Simulation summary

crystal	functional	remark	thermodynamic threshold energy at 0 K [eV]
dissociative ionization of gas-phase NbOBr2 by electron impact to give NbBr2⁺ + O + 2e⁻	CCSD(T)//ωB97X-D3(BJ)	not checked against measurements; some of this molecule's thresholds have a large triples correction	15.44